Computed values

gaseous Co(MeCp)2 (name: bis(methylcyclopentadienyl)cobalt) was studied in G0W0@ωB97X-D3(BJ)//ωB97X-D3(BJ) (remark: not checked against measurements), where its binding energy of occupied level 31 counted down from the HOMO, degenerate levels counted once equals 22.3 eV, its binding energy of occupied level 32 counted down from the HOMO, degenerate levels counted once equals 23.7 eV and its binding energy of occupied level 33 counted down from the HOMO, degenerate levels counted once equals 26.8 eV. Within G0W0@ωB97X-D3(BJ)//ωB97X-D3(BJ), gaseous NiH(dmamp) (name: (1-dimethylamino-2-methyl-2-propoxo)hydridonickel) (remark: not checked against measurements) is found to have a binding energy of occupied level 31 counted down from the HOMO, degenerate levels counted once of 15.2 eV, a binding energy of occupied level 32 counted down from the HOMO, degenerate levels counted once of 15.3 eV, a binding energy of occupied level 33 counted down from the HOMO, degenerate levels counted once of 16.6 eV, a binding energy of occupied level 34 counted down from the HOMO, degenerate levels counted once of 16.7 eV, a binding energy of occupied level 35 counted down from the HOMO, degenerate levels counted once of 17.1 eV and a binding energy of occupied level 36 counted down from the HOMO, degenerate levels counted once of 18.2 eV. gaseous WF5(NiPr2) (name: (diisopropylamido)pentafluorotungsten) was studied in G0W0@ωB97X-D3(BJ)//ωB97X-D3(BJ) (remark: not checked against measurements), where its binding energy of occupied level 31 counted down from the HOMO, degenerate levels counted once equals 35.6 eV and its binding energy of occupied level 32 counted down from the HOMO, degenerate levels counted once equals 36.6 eV.